compound; space group; case; theory; remark; result
reaction of [MoO₄]²⁻ with C₂H₆O₂ in water to give [MoO₃(C₂H₄O₂)]²⁻ and H₂O; -; ligand, in any protonation state: ethylene glycol; PBE0-D3(BJ)/SMD//B3LYP-D4 with no outer waters; not checked against measurements, and ωB97M-V/SMD's mean absolute error on binding constants is 8.1 log units; log_10 K (25 °C) -7.3
unrelaxed (coherent) Si₀.₇₅Ge₀.₂₅(001)-(2×1) layer with the in-plane lattice of Si, −1.0% strain, H-terminated surface; -; reaction H* + H* → H2(g) (recombinative desorption) at the two atoms of one dimer (Si-H and Ge-H), periodic surface cell, 2.36 nm²; transition-state theory on rev-vdW-DF2//r2SCAN+rVV10; "r2SCAN+rVV10 missed its lab check on barriers; a higher saddle may lie on the way; one random arrangement of the alloy; other bonds change too; the surface rearranged as it relaxed"; "common logarithm of the reaction rate constant over the barrier (s⁻¹) at T = 400 °C -1.4; common logarithm of the reaction rate constant over the barrier (s⁻¹) at T = 600 °C 2.0; common logarithm of the reaction rate constant over the barrier (s⁻¹) at T = 800 °C 4.2; common logarithm of the reaction rate constant over the barrier (s⁻¹) at T = 1000 °C 5.7"
amorphous InGaZnO4 of low density (4.75 g/cm³); -; O atom (bonded to 4 Zn at 1.88 to 2.06 Å), defect-free, quenched sample 1; r2SCAN with semicore states; "such values missed their lab check; a learned potential made the glass"; ¹⁷O quadrupole coupling C_Q (eQV_zz/h) -2.22 MHz
a-In-Zn-O (cation ratio In:Zn = 1:2); -; "O atom (bonded to 2 In and 2 Zn; 3.54 Å from the defect) at an O vacancy holding one H (charge -1; as H on metal; the missing O was bonded to 1 In and 3 Zn; nearest metals In at 1.9 Å, Zn at 1.9 Å, Zn at 2.3 Å, Zn at 2.4 Å and Zn at 3.6 Å)"; r2SCAN; "not checked against measurements; a learned potential made the glass; it may ionize in a larger cell; metals trap two of the electrons, and in HSE06 such forms are almost never as stable as charge +1; without the cell's charged background, about 0.2 eV higher per unit of positive charge; with the core hole its sign may differ"; "initial-state O 1s core-level shift (CLS) from the mean O binding energy in the defect-free film -0.24 eV; defect-induced initial-state shift in the O 1s binding energy of the same atom 0.05 eV"
isolated neutral Si–I atom pair; -; lowest-energy electronic solution found, vs. two non-interacting atoms; scalar-relativistic LDA; not checked against measurements; "E_int at R = 2 Å -2.150 eV; E_int at R = 2.2 Å -3.650 eV"
Cl-terminated Ge(111); -; "reaction H2(g) + Cl* → H* + HCl(g) (exchange with a surface group; the two bonds swap partners) at a surface Ge atom, periodic surface cell, 1.25 nm²"; r2SCAN+rVV10; not checked against measurements; "E_ads before reaction (negative = bound) -0.02 eV; energy change on going from the separated reactants to the separated products 0.54 eV; product-complex energy relative to the separated reactants (products adsorbed, not yet desorbed) 0.35 eV; desorption energy of the gaseous product 0.19 eV"
reactant complex of the gas-phase abstraction Pt(MeCp)(CH3)3 + Cl → Pt(MeCp)(CH2)(CH3)2 + HCl; -; spin doublet; ωB97X-D3(BJ); -; "molar entropy at 298 K and 1 bar referenced to the isolated reactants -117.1 J/(mol K); length of the additional Pt-Cl bond between the two reactants 2.39 angstrom; MBO of the extra Pt–Cl bond between the two reactants 0.68; overall charge on the first reactant's atoms by Hirshfeld (stockholder) partitioning 0.41 e; net unpaired spin population on the atoms from the first reactant 1.00"
Heusler Cu₂ScAl; -; -; PBEsol + Boltzmann transport; the same calculation in r2SCAN missed its lab check; "resistivity due to electron-phonon scattering at 295 K 13.7 μΩ cm; resistivity due to electron-phonon scattering at 373 K 17.7 μΩ cm; resistivity due to electron-phonon scattering at 673 K 32.5 μΩ cm"
wurtzite GaN with Zr on 18.8% of the cation sites and compensating vacancies on 6.25% of the cation sites; -; stress-free, one quasi-random Ga36Zr9N48 cell, lowest unconstrained path found for polarization reversal in 48 formula units; r2SCAN+rVV10; -; "volume per cation site at the transition state 24.56 Å3; lattice parameter ratio c/a of the transition-state structure 1.608; computed bandgap (at the transition state) 2.0 eV"
gas-phase ion-pair formation e⁻ + SiF2(OEt) → SiF(OEt)⁺ + F⁻ + e⁻; -; -; r2SCAN-D4//ωB97X-D3(BJ); not checked against measurements; 0 K thermochemical limit for the reaction 10.50 eV
gaseous Ir(CO)3(NO); -; name: tricarbonyl(nitrosyl)iridium; ωB97M-V//ωB97X-D3(BJ); not checked against measurements; "vertical ionization energy 8.84 eV; vertical electron affinity (VEA) 0.48 eV; AEA 1.46 eV"
c-boron nitride; -; v(B), most favourable atomic arrangement for each defect charge; HSE06; not checked against measurements; "ΔE^f (q = 0, hydrostatic, ΔV/V_0 = -1.5%) 46 meV; ΔE^f (q = 0, hydrostatic, ΔV/V_0 = +1.5%) -56 meV; change in defect formation energy at -2% biaxial strain in the (001) plane, most favorable orientation, charge state 0 49 meV; change in defect formation energy at +2% biaxial strain in the (001) plane, most favorable orientation, charge state 0 -158 meV; change in defect formation energy at -1% strain under uniaxial stress along [110] for charge state 0, most favorable orientation 19 meV; change in defect formation energy at +1% strain under uniaxial stress along [110] for charge state 0, most favorable orientation -34 meV"
clean (0001) facet of Ru; -; "reaction [I]* + Ru(EtCp)2 → EtCp* + [I]Ru(EtCp) (Ru(EtCp)2 = bis(ethylcyclopentadienyl)ruthenium) at a full inhibitor layer of iodoethane (bound by EtI → C2H4* + I* + ½ H2; 2.5 per nm²), simulation cell cross-section 1.57 nm²"; r2SCAN+rVV10; "not checked against measurements; from a constrained structure, not a true saddle"; "ΔE‡ relative to the separated reactants 2.24 eV; activation barrier relative to the adsorbed state 3.22 eV"
amorphous indium gallium zinc oxide with an atomic ratio of In:Ga:Zn = 3:1:2; -; "In atom (bonded to 6 O; 3.42 Å from the defect) at an O vacancy (charge +2; the missing O was bonded to 3 In and 1 Zn; nearest metals Zn at 1.9 Å, In at 2.3 Å, In at 2.4 Å, In at 2.6 Å and In at 3.4 Å)"; HSE06 on r2SCAN geometries; "such values missed their lab check, which had only other elements; a learned potential made the glass; includes a lasting rearrangement of the glass"; ¹¹⁵In NQCC (C_Q) 250 MHz
decomposition of chemisorbed or physisorbed AlFI₃ to surface-bound AlFI₂ and I on Al/Ir-terminated IrAl(110); -; -; rev-vdW-DF2; "the saddle has no imaginary mode on a rigid slab; the barrier may be too low, as DFT didn't follow the whole path"; "transition-state Al–I bond length for the bond being broken 3.39 angstrom; Bader charge on the adsorbate in the transition state (net) 0.00 e; change in forward activation energy on including zero-point energy 0.00 eV"
clean (110) facet of W; -; "reaction [C4H10O3P]H* + HfCp2Me2 → [C4H10O3P]Hf(C5H5)2Me* + CH4 (HfCp2Me2 = bis(cyclopentadienyl)dimethylhafnium) at a full inhibitor layer of butylphosphonic acid (bound by BuPO3H2 → PC4H10O3* + ½ H2; 5.4 per nm²), lateral cell area 1.48 nm², under 10 Pa of gas"; transition-state theory on r2SCAN+rVV10; "not checked against measurements; from a constrained structure, not a true saddle; the final products' energy is unknown; with estimated vibrations"; "log10(r_net / s⁻¹) per site at 150 °C, competing reactions neglected -53.0; log10(r_net / s⁻¹) per site at 250 °C, competing reactions neglected -43.7; log10(r_net / s⁻¹) per site at 350 °C, competing reactions neglected -37.3"
a-In-Zn-O (cation ratio In:Zn = 1:3); -; "O atom (bonded to 4 Zn; 3.98 Å from the defect) at an O vacancy (charge +2; the missing O was bonded to 1 In and 4 Zn; nearest metals Zn at 2.0 Å, Zn at 2.0 Å, In at 2.3 Å, Zn at 2.8 Å and Zn at 2.9 Å)"; r2SCAN; "such values missed their lab check; a learned potential made the glass"; "¹⁷O quadrupole coupling C_Q (eQV_zz/h) -3.76 MHz; quadrupole asymmetry parameter η 0.22"
gas-phase reaction YCp2(NMe2) → YCp2 + NMe2; -; -; a collision-limit estimate on r2SCAN-D4//PBE0-D3(BJ); not checked against measurements; "log10 of an upper bound on the high-pressure rate constant in s⁻¹ at 200 °C -16.3; log10 of an upper bound on the high-pressure rate constant in s⁻¹ at 300 °C -10.0; log10 of an upper bound on the high-pressure rate constant in s⁻¹ at 400 °C -5.5"
H₂SO₄-mediated Ta–O bond scission in the Ta₂O₅ model cluster TaO(OH)₂-OTaO(OH)₂ in water; -; via initial addition of the incoming ligand to the metal, 1 M etchant as a preformed complex, 3 added explicit waters; ωB97M-V/C-PCM//B3LYP-D4; "this method missed its lab check; includes the metal's uptake of water; the metal may hold too few waters; forms with a further bridge, which can be much lower, were left out"; "Gibbs free energy of the reactant complex relative to the separated reactants at 25 °C -122.7 kJ mol⁻¹; ΔG_TS1 referenced to the separate reactants (Ta–O bond making and H transfer, T = 25 °C) -141.9 kJ mol⁻¹; free energy of intermediate 1 (bond not yet cleaved, new ligand other than water bound to the metal) at 25 °C with respect to the separated reactants -196.0 kJ mol⁻¹; ΔG(separated reactants → TS2) at 25 °C (H transfer) -157.8 kJ mol⁻¹; Gibbs free energy of the second intermediate (bond intact, new non-water ligand on the metal) relative to the separated reactants at 25 °C -164.5 kJ mol⁻¹; ΔG of INT3 vs. separated reactants (bond intact, new ligand other than H2O on the metal, 25 °C) -120.2 kJ mol⁻¹"
quartz (silicon(IV) oxide); No. 154; vanadium-for-silicon substitution, spin-polarized, total moment 1 μB at charge state 0 and 2 μB at charge state -1; DD-r2SCAN; -; "offset ΔQ of the potential energy curve minima for charge states 0 and -1 2.11 amu^½ Å; peak atomic displacement for the 0/-1 charge-state pair 0.15 angstrom"
dissociation step CH₃N(CH₂)NH₂(ad) → CH₃NCH₂(ad) + NH₂(ad) on β-Mo₂N(001) with mixed Mo/N termination; -; -; harmonic transition-state theory on RPBE//rev-vdW-DF2; -; "log10 of the rate constant of the forward reaction in s⁻¹ at 200 °C 11.0; log10 of the rate constant of the forward reaction in s⁻¹ at 300 °C 11.5; log10 of the rate constant of the forward reaction in s⁻¹ at 400 °C 11.8; log10 of the backward rate constant in site⁻¹ s⁻¹ at 300 °C and unit coverages -6.0"
amorphous indium gallium zinc oxide with an atomic ratio of In:Ga:Zn = 10:1:1; -; "O atom (neighbours Zn at 1.98 Å (which has 4 O), In at 2.17 Å (5 O), In at 2.19 Å (5 O), In at 2.47 Å (6 O); 2.48 Å from the defect) at interstitial H (charge 0; as H on metal; nearest metals Zn at 1.7 Å, In at 2.2 Å, In at 2.8 Å, In at 3.0 Å and Ga at 3.2 Å)"; HSE06 on r2SCAN geometries; "a learned potential made the glass; the structure isn't a minimum in HSE06; this form is never the stable one in HSE06"; "A_iso(¹⁷O) -24.8 MHz; oxygen-17 principal hyperfine parameter A of smallest magnitude -4.8 MHz; principal ¹⁷O hyperfine coupling constant of intermediate magnitude -4.9 MHz; principal value of A(¹⁷O) with the largest magnitude -64.5 MHz"
Al(100) slab, initially bare, with O surface coverage of 12.6 atoms per square nanometre; -; reaction H2O(g) → O(surface) + H2(g), 1.27 nm^2 surface supercell; r2SCAN+rVV10; "this method missed its lab check; a rebuilt layer, which a real surface needn't reach"; ΔE_r averaged over coverage from 0 to this value -2.59 eV
reaction Ru(cyclo[CH2CHCHCHCHCH])(C6H6)* → Ru(C6H6)* + cyclo[CH2CHCHCHCHCH]* on Ru/Si-terminated CsCl-type RuSi(110); -; -; RPBE//rev-vdW-DF2; -; transition-state energy relative to the adsorbed reactant 0.73 eV
a-Ga-Zn-O (cation ratio Ga:Zn = 1:1); -; O atom (bonded to 2 Ga and 2 Zn at 1.85 to 2.09 Å), quenched, defect-free, sample ID 1; HSE06 on r2SCAN geometries; "such values missed their lab check; a learned potential made the glass"; ¹⁷O quadrupole coupling C_Q (eQV_zz/h) 3.27 MHz
the reaction acac* + CH3OH* → Hacac* + CH3O* on Co(0001); -; Hacac: acetylacetone (enol), acac: acetylacetonate; harmonic transition-state theory on optB88-vdW//rev-vdW-DF2; the same calculation in rev-vdW-DF2 missed its lab check on barriers; "log₁₀(k_1/s⁻¹), forward step, per site with θ = 1 for each adsorbed reactant, T = 200 °C 9.2; log₁₀(k_1/s⁻¹), forward step, per site with θ = 1 for each adsorbed reactant, T = 300 °C 9.6; log₁₀(k_1/s⁻¹), forward step, per site with θ = 1 for each adsorbed reactant, T = 400 °C 9.9; log10 of the backward rate constant in site⁻¹ s⁻¹ at 300 °C and unit coverages 9.5"
SrTiO₃ perovskite (2 Y_Ti + 1 O vacancy per 8 f.u.); -; 0 K clamped monodomain response, lowest-energy atomic arrangement found, zero-stress geometry in P1, axes a_pc ≤ b_pc ≤ c_pc; PBEsol; "the same calculation in r2SCAN+rVV10 missed its lab check; the cell is polar, so this may be a frozen ferroelectric's response; omits the quantum motion that keeps real SrTiO3 non-polar"; "ΔD/(ε_0 ΔE) along a between E = ±1 MV/cm 35.6; induced polarization along the a axis at 1 MV/cm for the stiffer field polarity 2.82 μC/cm2; energy stored per unit volume at 1 MV/cm along a, in the less easily polarised sense 1.37 J/cm³; dielectric polarisation induced along a by a 1 MV cm⁻¹ field in the higher-permittivity sense 3.32 μC/cm2; dielectric energy density under 1 MV/cm applied in the more polarizable sense along a 1.72 J/cm³"
NbCl₅ + Al(C₂H₅)₃ → Nb(C₂H₅)Cl₄ + Al(C₂H₅)₂Cl (gas-phase ligand exchange); -; -; ωB97X-D3(BJ); -; "r_Nb–C (new bond in product 1) 2.14 angstrom; BO_Mayer(Nb–C) of the new bond in product 1 1.08; Hirshfeld partial charge on the Nb atom of the first product 0.74 e; r(Al–Cl) for the bond formed in the second product 2.11 angstrom; MBO(Al–Cl) for the new bond in the second product 1.14; Hirshfeld charge at the Al center of the second product 0.56 e"
SiBrCl₃ adsorbed on C54-TiSi₂(111) with Si termination; -; -; RPBE//rev-vdW-DF2; the same calculation in rev-vdW-DF2 missed its lab check; "surface binding energy of the adsorbate, E_b (negative if bound) 0.23 eV; E_form using HCl, SiH₄, HBr and H₂ gases as references -2.48 eV"
gaseous LaCl2Br⁻; -; doublet, anion of: bromodichlorolanthanum; ωB97X-D3(BJ); -; "Hirshfeld partial charge on lanthanum 0.25 e; Hirshfeld charge q(Cl) per atom -0.42 e; Hirshfeld partial charge on bromine -0.41 e; Hirshfeld N_α − N_β for the La atom 0.95; Hirshfeld spin on each Cl 0.02; Hirshfeld N_α − N_β for the Br atom 0.02"
m-hafnium dioxide; -; Hᵢ–v(O) pair, charge -1, on the O site with 4 Hf at 2.14 to 2.25 Å, atom: Hf with 1 H at 1.97 Å and 6 O at 2.07 to 2.28 Å, 2.0 Å from the defect; PBEsol ΔSCF on r2SCAN geometries; "such values missed their lab check, which had only other elements; the frozen core may make Hf's shifts 10 to 20% too large"; Hf 4f core-level shift (CLS) referenced to the ideal bulk crystal -1.08 eV
single Ga atom on freestanding pristine monolayer PtS₂ in the 1T phase; -; -; HSE06+rVV10 on r2SCAN+rVV10 geometries; the same calculation in r2SCAN+rVV10 missed its lab check; "E_bind at the most favourable binding site, free-atom reference, positive when bound 2.88 eV; E_TS − E_free atom for penetration through the sheet 0.66 eV"